Simulation summary

With LAK on r²SCAN geometries, we obtain for a Ga atom (bonded to 4 O; 3.95 Å from the defect) at an O vacancy (charge 0; the missing O was bonded to 3 In and 1 Ga; nearest metals In at 1.4 Å, Ga at 2.1 Å, In at 2.3 Å, In at 2.6 Å and Zn at 3.3 Å) in amorphous In-Ga-Zn-O (In:Ga:Zn = 3:2:1) (remark: such values missed their lab check; a learned potential made the glass; it may ionize in a larger cell) a quadrupole coupling C_Q of ⁷¹Ga of 25.2 MHz. Calculations on polar orthorhombic (Pca21) ZrO2 with La on 12.5% of the cation sites and compensating vacancies on 3.12% of the O sites, with the dopants clustered on neighbouring sites (stress-free, Zr28La4O62 cell) with r²SCAN+rVV10 (remark: the polar phase is strongly distorted) yield a density of 6.034 g/cm³ and an effective polar phonon frequency of 232 cm-1.